Calculated properties

| compound | space group | method | density of states N(E) averaged over approximately EF ± 0.4 eV [states/eV per atom] |
|---|---|---|---|
| SnPd2SrAs | P4/nmm | LDA | 0.477 |